Cs2TaI5Cl (space group I4mm); r²SCAN+rVV10; magnetization M 0.00 μB per atom
Zn4CdSc5 (space group P4/mmm); DFT (r2SCAN); average Bader volume per Sc atom 12.5 Å^3; average Bader volume per Cd atom 29.3 Å^3; average Bader volume per Zn atom 24.9 Å^3
Pd3ZnSb (space group P21/m); DFT (r2SCAN); volume-normalised absorption cross-section of a small spherical particle in water over 400–700 nm 21 μm²/μm³; volume-normalised absorption cross-section of a small spherical particle in water over 700–1350 nm 6.0 μm²/μm³
Ca5As3 (space group P6_3/mcm); r²SCAN+rVV10; 4s orbital population per As atom (occupied states) 1.8; occupied As 4s band center relative to the Fermi level -10.87 eV; 4p orbital population per As atom (occupied states) 4.9; occupied As 4p band center relative to the Fermi level -2.80 eV
HfMn4Ge6 (space group Fmm2); DFT (r2SCAN); ΔEf 0.00 eV atom⁻¹
NpPdBaTe3 (space group P2_1/m); r²SCAN+rVV10; size of the spin moment per neptunium atom with spin-orbit interaction included 3.59 μ_B; total ms (with SOC) 3.64 μB per formula unit
SnGaBa4 (space group P-1); DFT (r2SCAN); DOS at the Fermi level (SOC included) 0.35 per eV per atom
Li3B5O8(OH)2 (space group P41212); DFT (r2SCAN); electron DOS effective mass 0.65 m0; conduction band effective density of states Nc at 300 K 1.3e+19 cm^-3; energy separation between the two lowest conduction bands 0.39 eV; hole effective mass 25 m0; mh* (DOS) 20 m0; effective density of states in the valence band at 300 K 2.2e+21 cm^-3